Simulation summary

Compound  Symmetry  Case  Theory  Remark  Result
MgS4SeZn4  Imm2, No. 44  point defect Ga_Mg, 1/5 substitution  r2SCAN+D4  -  net spin moment of the cell 0.986 μB; largest spin moment on one atom 0.264 μB
LiNbO3-type lithium metatantalate  -  point defect Pt_Li, 1/8 substitution  r2SCAN  -  net spin moment of the cell 1 μB; largest spin moment on one atom 0.638 μB
CdCu2S2Se2Si  C2, No. 5  point defect Ga_Cd, 1/4 substitution  PBEsol  doubtful  net spin moment of the cell 0.102 μB; largest spin moment on one atom 0.021 μB
moissanite-6H (carborundum)  -  point defect Li_Si (site 1 of 3), 1/24 substitution  r2SCAN  doubtful: the moment doesn't fit the electron count, so bands are partly filled on this k-mesh  net spin moment of the cell 1.875 μB; largest spin moment on one atom 0.367 μB
RbLiZnO2  C2/m  Au substituting for Zn, 1 in 6  r2SCAN  -  net spin moment of the cell 1 μB; largest spin moment on one atom 0.332 μB
CoGeTi  P31m, No. 157  point defect Mo_Ge (next to 3 Co and 6 Ti), 1/9 substitution  r2SCAN  doubtful: the cells may be in different spin or electronic states, so their differences needn't come from the stated change  net spin moment of the cell 2.193 μB; largest spin moment on one atom 0.672 μB
manganese(IV) oxide (MnO2)  Fd-3m, No. 227  point defect Sb_Mn, 1/8 substitution  PBEsol  not the ground state  net spin moment of the cell 20 μB; largest spin moment on one atom 2.517 μB
La2O9W2  P-1, No. 2  point defect Ge_W (5-fold site), 1/4 substitution  r2SCAN+rVV10  -  net spin moment of the cell 2 μB; largest spin moment on one atom 0.595 μB
CoGePd  P-62m, No. 189  point defect Fe_Co, 1/9 substitution  PBEsol  not the ground state; doubtful  net spin moment of the cell 9.335 μB
AgGa2LiS4  I-42m, No. 121  point defect Sn_Ga, 1/8 substitution  HSE06  doubtful  net spin moment of the cell 0.500 μB; largest spin moment on one atom 0.123 μB
delafossite CuO2Sc  R-3m, No. 166  point defect Te_Sc, 1/7 substitution  r2SCAN  -  net spin moment of the cell 1 μB; largest spin moment on one atom 0.209 μB
Ba2TiPbO6  Fm-3m  N substituting for O, 1 in 18  r2SCAN  -  net spin moment of the cell 1.001 μB; largest spin moment on one atom 0.611 μB
zinc molybdenum oxide (ZnMoO4)  C2/m, No. 12  point defect F_O (site 3 of 5), 1/16 substitution  PBEsol  -  net spin moment of the cell 0.997 μB; largest spin moment on one atom 0.297 μB
AcFeH6Na  P3m1, No. 156  point defect V_H^{×} (site 2 of 2), 27 atoms/cell  HLE17  -  net spin moment of the cell 2.996 μB; largest spin moment on one atom 2.384 μB
AlBN2  C222, No. 21  point defect C_N (next to 4 B), biaxially strained by +3% in the (110) plane ({100} in cubic notation), substituted fraction 1/16  PBEsol  -  net spin moment of the cell 0.998 μB; largest spin moment on one atom 0.204 μB
InAl6Sb7  R3m  neutral Sb vacancy (site 1 of 7), 42-atom cell  PBEsol  doubtful  net spin moment of the cell 0.264 μB; largest spin moment on one atom 0.032 μB
HfO8SrV2  C2/m, No. 12  point defect N_O (site 2 of 3), 1/32 substitution  r2SCAN  -  net spin moment of the cell 1 μB; largest spin moment on one atom 0.602 μB
CaITeTl  R3m, No. 160  point defect I_i^{×}, 28 atoms/cell  DD-RSH-CAM  doubtful: the k-mesh, or the interpolation on it, may be too coarse  net spin moment of the cell 1 μB; largest spin moment on one atom 0.336 μB
CuGaO4Si  I212121, No. 24  point defect F_i^{×}, 28 atoms/cell  PBEsol  -  net spin moment of the cell 1 μB; largest spin moment on one atom 0.321 μB
Fr3Cu3As2  R-3m  neutral As vacancy, 32-atom cell  r2SCAN+rVV10  -  net spin moment of the cell 1 μB; largest spin moment on one atom 0.052 μB
Mn2Sb2O7  Fd-3m  N substituting for O (4-fold site), 1 in 28  r2SCAN  not the ground state  net spin moment of the cell 38.97 μB; largest spin moment on one atom 4.473 μB
CuGa4InSe8  P-42m, No. 111  point defect As_Se (next to 1 Cu and 2 Ga), 1/16 substitution  DD-r2SCANH  doubtful  net spin moment of the cell 0.000 μB; largest spin moment on one atom 0.000 μB
CoF4Mg  Cmmm, No. 65  point defect O_F (next to 1 Co and 2 Mg), doped with 6.25% oxygen and biaxially strained by +1% in the (001) plane (tetragonal {001})  PBEsol+SOC  -  net spin moment of the cell 12.98 μB; largest spin moment on one atom 2.865 μB; largest orbital moment on one atom, in size 0.245 μB
CaGa4O7  C2/c  Pd substituting for Ga (site 1 of 2), 12.5% Pd  r2SCAN  -  net spin moment of the cell 1 μB; largest spin moment on one atom 0.510 μB